DFT results

When an isolated neutral P–Sn atom pair (most stable electronic state found, E = 0 for the dissociated atoms) is calculated with scalar-relativistic LDA (remark: not checked against measurements), the interaction energy (1.2 Å apart) is 48.58 eV, the interaction energy (1.3 Å apart) is 31.48 eV, the interaction energy (1.4 Å apart) is 19.70 eV, the interaction energy (1.5 Å apart) is 11.49 eV, the interaction energy (1.6 Å apart) is 5.806 eV and the interaction energy (1.8 Å apart) is -0.592 eV.
When single Co atom on freestanding monolayer 1H-MoSe2 with one Mo and its six coordinating Se atoms removed (relaxed adsorption geometry) is calculated with r²SCAN+rVV10, the Bader charge of Co is 0.26 e, the Hirshfeld moment of Co is 2.10 μB, the net spin moment is 3 μB, the shortest Co-Se distance is 2.35 Å and the shortest Co-Mo distance is 2.43 Å.
When an ordered alloy formed by replacing 1 out of every 2 Si atoms with Ge in elemental silicon (space group No. 227) (neutral SiGe supercell, space group F-43m, (111)[11-2] shear, all other stress components relaxed) is calculated with r²SCAN, the strain normal to the plane (at 1.4% shear strain) is 0.0 %, the strain normal to the plane (at 3.5% shear strain) is 0.0 %, the strain normal to the plane (at 7% shear strain) is 0.1 %, the strain normal to the plane (at 10.5% shear strain) is 0.2 %, the strain normal to the plane (at 14% shear strain) is 0.2 % and the strain normal to the plane (at 17.5% shear strain) is 0.2 %.
We ran LDA on Sn:ZrO2, tetragonal P42/nmc, 3.12% cation-site substitution with 1.56% O-site vacancies that are not charge-compensated (zero pressure, one Zr31SnO63 SQS) (remark: the same calculation in r2SCAN+rVV10 missed its lab check) and found that its mean static permittivity (at fixed strain) is 39.6, its lowest principal static permittivity (at fixed strain) is 21.5, its middle principal static permittivity (at fixed strain) is 47.9 and its highest principal static permittivity (at fixed strain) is 49.4.
When a free-standing (110) film of 5 cation layers cut from cubic (fluorite, Fm-3m) CeO2 (bare) is calculated with HSE06 on r²SCAN+rVV10 geometries (remark: not checked against measurements; the k-mesh can miss a band edge), the electron affinity (from the bulk band edge, mean of both faces) is 2.58 eV.
When the reaction Si-CH3 + HCl → Si-Cl + CH4 of one molecule with one Si-CH3 bond in a-SiCN:H (39 at.% H, Si36N22C28H54) (one representative site, d(Si–C) = 1.86 Å, attacked Si bound to 2 N + 2 C, leaving C to 3 H + 1 Si, ∠Si–C–X = 110°, 110°, 113°) is calculated with rev-vdW-DF2 on r²SCAN+rVV10 geometries (remark: the same calculation in r2SCAN+rVV10 missed its lab check on reaction energies; the glass is a bond-switching model), the reaction energy (from the free gas and the empty glass, with the by-product removed to the gas, negative if favourable) is -1.24 eV.
When Co(tmeda)Cl2 adsorbed on Co/Si-terminated CoSi(100) precovered with 14.1 Si per nm² (1.56 nm² cell, tmeda: tetramethylethylenediamine) is calculated with rev-vdW-DF2 (remark: this method missed its lab check on clean surfaces; the surface itself rearranges; an adsorbed state may be short-lived), the adsorption energy (negative if bound) is -2.30 eV.
We ran detailed balance with unit sticking on optB88-vdW//rev-vdW-DF2 on CH3F(ads) on NbSi2(10-12) with Si termination (remark: the same calculation in rev-vdW-DF2 missed its lab check on binding energies) and found that its log10 of the desorption rate constant in s⁻¹ (200 °C) is 12.5, its log10 of the desorption rate constant in s⁻¹ (300 °C) is 12.8 and its log10 of the desorption rate constant in s⁻¹ (400 °C) is 12.9.
When substitutional arsenic on the magnesium site in magnesium monoxide is calculated with r²SCAN with HSE06 band edges, the highest stable charge is 3 e and the lowest stable charge is -3 e.
When a random distribution of Ti on the Si sublattice of titanium disilicide (space group No. 70) (18% of Si sites, equivalent to 11.9 per 100 total lattice sites) is calculated with GGA-PBEsol (remark: a cell changed shape, which a film might not allow), the shortest distance from Ti to the nearest Ti is 2.50 Å, the shortest distance from Ti to the nearest Si is 2.44 Å and the shortest distance from Si to the nearest Si is 2.38 Å.
When the gas-phase reaction MoOCl2 → MoCl2 + O is calculated with rev-vdW-DF2//PBE0-D3(BJ) (remark: not checked against measurements), the reaction enthalpy at 298 K is 723.1 kJ/mol.
When a Ga atom (bonded to 4 O; 3.40 Å from the defect) at interstitial H (charge -1; as H on metal; nearest metals Ga at 1.7 Å, Zn at 2.0 Å, Zn at 2.4 Å, Zn at 2.8 Å and Zn at 3.2 Å) in a-InGaZnO (In:Ga:Zn = 2:1:3) is calculated with HSE06 on r²SCAN geometries (remark: such values missed their lab check; a learned potential made the glass; usually not the lowest form at this charge), the quadrupole coupling C_Q of ⁷¹Ga is -16.2 MHz.
When the reaction triazole* → triazole at a full inhibitor layer of 1,2,4-triazole (bound by triazole + OH* → C2H2N3* + H2O; 2.7 per nm²) on amorphous Al2O3 film surface with an areal OH density of 7.2/nm² (cell footprint 1.11 nm²) is calculated with transition-state theory on optB88-vdW//r²SCAN+rVV10 (remark: r2SCAN+rVV10 missed its lab check on layers' densities and losses; one patch of a glass that a learned potential made; the saddle may be that of another motion; the slab has a lower form), the Arrhenius activation energy of the forward reaction (250 °C) is 0.89 eV, the log10 of the rate constant of the forward reaction in s⁻¹ (250 °C) is 5.1 and the log10 of the reverse rate constant in s⁻¹ (250 °C) is 11.3.
We ran ωB97M-V without VV10//ωB97X-D3(BJ) on gaseous Mo(CO)4(N2) (name: tetracarbonyl(dinitrogen)molybdenum) and found that its dipole moment is 3.74 D.
When fcc Al(111) with one adsorbed N atom per cell (111 Å² surface cell) is calculated with LAK + Boltzmann transport (remark: the same calculation in r2SCAN missed its lab check), the diffuseness 1 - p of electron scattering (share of drift momentum lost, 0 if specular) is 0.705, the added resistivity times thickness per surface of a thick film is 6.81 μΩ cm nm, the diffuse-scattering cross-section per defect is 25.1 Å² and the rise in resistivity times thickness over the clean surface's, scaled to one defect per nm² is 2.42 μΩ cm nm.
We ran HSE06 on r²SCAN geometries on an O atom (bonded to 1 In and 3 Zn at 1.92 to 2.24 Å) in amorphous InGaZnO4 (a-InGaZnO4) (quenched, defect-free, sample ID 1) (remark: such values missed their lab check; a learned potential made the glass) and found that its quadrupole coupling C_Q of ¹⁷O is -1.79 MHz.
When the reaction O-H* + Mo(C6H6)2 → O-Mo(C6H6)(C6H6·H)* on β-Si3N4(0001) with 6.0 OH and 6.0 NH per nm² (1.50 nm² cell, gas at 10 Pa) is calculated with transition-state theory on optB88-vdW//r²SCAN+rVV10 (remark: r2SCAN+rVV10 missed its lab check on sticking probabilities; a lower path may exist; a structure isn't fully relaxed; the slab has a lower form), the log10 of the forward rate per site in s⁻¹, ignoring the reverse reaction (250 °C) is -6.8.
When a vacant oxygen site in hafnium(IV) oxide (space group No. 29) (charge -1, spin 1/2, on the O site with 4 Hf at a mean 2.18 Å, about C1 symmetry, nucleus: Hf with 6 O at 2.04 to 2.23 Å, 3.38 Å from the atom with the most spin) is calculated with DD-PBE0 on HSE06 geometries (remark: hardly checked against measurements for such a metal; the electron may be partly the host's own; the orbital term is left out, and may be large; the isotropic part lacks core polarization), the isotropic ¹⁷⁷Hf hyperfine coupling a is 71.7 MHz and the axial ¹⁷⁷Hf hyperfine coupling b (A∥ = a + 2b) is 5.53 MHz.
We ran HISS on an O vacancy with added H and F near the interface of amorphous SiO2 on amorphous InGaZnO4 (model 2) (1.2 Å into the amorphous InGaZnO4 from interface 1) (remark: one site in one model; the defect moves or rebonds away from this site; a nearby site is lower; a lower structure may be missing; not checked against measurements) and found that its binding energy (positive if bound) relative to a free H atom and a free F atom (charge +2 before and after) is 6.99 eV, its binding energy (positive if bound) relative to a free H atom and a free F atom (Fermi level at the VBM of amorphous InGaZnO4) is 6.99 eV and its binding energy (positive if bound) relative to a free H atom and a free F atom (Fermi level at mid-gap of amorphous InGaZnO4) is 6.99 eV.
When the reaction [CH3O3S]* + MoCl5 → Cl* + [CH3O3S]MoCl4 at a full inhibitor layer of methanesulfonic acid (bound by MeSO3H + OH* → CH3SO3* + H2O; 3.4 per nm²), less one molecule per cell, on amorphous SiO2 film surface with an areal OH density of 4.1/nm² (in-plane cell area 1.45 nm², pressure of the gas 10 Pa) is calculated with transition-state theory on optB88-vdW//r²SCAN+rVV10 (remark: not checked against measurements; a higher saddle may lie on the way; from a constrained structure, not a true saddle; one patch of a glass that a learned potential made; the slab has a lower form; with estimated vibrations), the Arrhenius activation energy of the reaction from the adsorbed state (400 °C) is 1.34 eV, the log10 of the rate constant of the reaction from the adsorbed state in s⁻¹ (400 °C) is 3.2, the log10 of the reverse rate constant in s⁻¹ (400 °C) is 8.2 and the log10 of the reaction probability per collision (400 °C) is -7.4.
We ran optB88-vdW//rev-vdW-DF2 on Al(N(CH3)2)2Br* on γ-TiAl(110) with Al termination (remark: the same calculation in rev-vdW-DF2 missed its lab check on binding energies) and found that its harmonic free energy of adsorption at 10 Pa (200 °C) is -1.31 eV, its harmonic free energy of adsorption at 10 Pa (300 °C) is -0.99 eV and its harmonic free energy of adsorption at 10 Pa (400 °C) is -0.67 eV.
We ran LAK on r²SCAN geometries on an O atom (neighbours Ga at 1.83 Å (which has 4 O), Ga at 1.89 Å (3 O), Ga at 1.91 Å (5 O); 2.71 Å from the defect) at an O vacancy holding one H (charge 0; as H on metal; the missing O was bonded to 3 Ga; nearest metals Ga at 1.7 Å, Ga at 2.0 Å, Ga at 2.1 Å, Ga at 3.4 Å and Ga at 3.6 Å) in a-InGaZnO (In:Ga:Zn = 1:3:2) (remark: not checked against measurements; a learned potential made the glass; this form is never the stable one in HSE06) and found that its isotropic ¹⁷O hyperfine coupling is -41.2 MHz, its principal ¹⁷O hyperfine value (smallest in size) is -33.7 MHz, its principal ¹⁷O hyperfine value (middle in size) is -34.0 MHz and its principal ¹⁷O hyperfine value (largest in size) is -55.8 MHz.
We ran RPBE on 6-atom In cluster on the Mo(110) surface (adsorbed without reacting with the surface) (remark: the same calculation in r2SCAN+rVV10 missed its lab check; a larger cell may hold a lower, longer shape) and found that its energy of the heaped or upright form less the flat-lying form is 0.79 eV.
We ran HISS on substitutional zinc on the aluminum site in aluminium nitride (spin-polarized, total moment 1 μB at charge state 0 and 0 μB at charge state -1) (remark: this method missed its lab check) and found that its transition level above valence band (0/-1) is 1.29 eV and its transition level below conduction band (0/-1) is 5.33 eV. In the lab, AlN (wurtzite, P63mc) shows a defect level above the valence band of 740 meV, or 0.74 eV (film, for Zn, acceptor, photoluminescence).
When a Zn atom (neighbours O at 1.92, 1.92 and 2.00 Å; nearest metal Ga at 2.62 Å; 4.79 Å from the defect) at an O vacancy holding one H (charge 0; as H on metal; the missing O was bonded to 2 Ga and 1 Zn; nearest metals Zn at 1.8 Å, Ga at 1.8 Å, Ga at 2.4 Å, Ga at 3.0 Å and Ga at 3.3 Å) in amorphous Ga-Zn oxide (Ga:Zn = 2:1) is calculated with r²SCAN (remark: not checked against measurements; a learned potential made the glass; the isotropic part lacks core polarization; this form is never the stable one in HSE06), the isotropic ⁶⁷Zn hyperfine coupling is 124 MHz, the principal ⁶⁷Zn hyperfine value (smallest in size) is 114 MHz, the principal ⁶⁷Zn hyperfine value (middle in size) is 115 MHz and the principal ⁶⁷Zn hyperfine value (largest in size) is 144 MHz.
When the surface reaction NH2* + O* ⟶ NH* + OH* on the Al/Rh-terminated RhAl(110) slab is calculated with harmonic transition-state theory on r²SCAN+rVV10//rev-vdW-DF2 (remark: the same calculation in rev-vdW-DF2 missed its lab check on barriers), the log10 of the forward rate constant in s⁻¹ (200 °C, per site at unit coverages) is 1.9, the log10 of the forward rate constant in s⁻¹ (300 °C, per site at unit coverages) is 3.8, the log10 of the forward rate constant in s⁻¹ (400 °C, per site at unit coverages) is 5.2 and the log10 of the backward rate constant in s⁻¹ (300 °C, per site at unit coverages) is 4.1.
When HfO2:Gd,Ge (P21/c monoclinic), Gd on 12.5% and Ge on 6.25% of cation sites, compensating vacancies on 3.12% of O sites (zero pressure, one Hf26Gd4Ge2O62 SQS) is calculated with GGA-PBEsol (remark: not checked against measurements; a more distorted form of the stress-free monoclinic phase is lower; 4f levels left out), the calculated band gap (counting any defect levels) is 3.62 eV.
We ran PBE0-D3(BJ)//ωB97X-D3(BJ) on the reactant complex (RC) for the ligand-exchange reaction WO2Cl2 + Zn(C2H5)2 → WO2(C2H5)Cl + Zn(C2H5)Cl in the gas phase (in the singlet electronic state) (remark: not checked against measurements) and found that its enthalpy at 298 K relative to the separated reactants is -20.2 kJ/mol.
We ran r²SCAN-D4//ωB97X-D3(BJ) on the electron-induced dipolar dissociation of gaseous SbOCl2 into O⁻ and SbCl2⁺ (remark: not checked against measurements) and found that its thermochemical threshold energy at 0 K is 9.98 eV.
We ran rev-vdW-DF2//r²SCAN+rVV10 on WCl5 on clean Ge(100)-p(2×2) with buckled dimers (molecular adsorbate, areal density 0.78 nm⁻²) (remark: the same calculation in r2SCAN+rVV10 missed its lab check; the gap nearly closes, so it's sensitive to the cell and method) and found that its adsorption energy (negative if bound) is -1.95 eV.
When a C atom (bonded to 3 H and N; one of 2 alike) of intact adsorbed SiMe3(NMe2) on clean NiSi(010) surface (indexed in Pnma with b as the shortest axis) (0.89 nm⁻² coverage) is calculated with r²SCAN ΔSCF on r²SCAN+rVV10 geometries (remark: its lab check passed, but had no case like this; the thin slab distorts; the surface is metastable, as it has a lower form), the core-level C 1s binding energy (from the Fermi level, calibrated to one measured line) is 285.95 eV.
When SiH2Cl2 adsorbed on the Ir(111)(2×2)-O surface with O in fcc hollows at 1/4 ML (molecular adsorbate, areal density 0.98 nm⁻²) is calculated with r²SCAN+rVV10 (remark: at best metastable, as a reacted form is lower in r2SCAN+rVV10), the net Bader charge on the adsorbate is 0.14 e and the work function change on adsorption is -0.60 eV.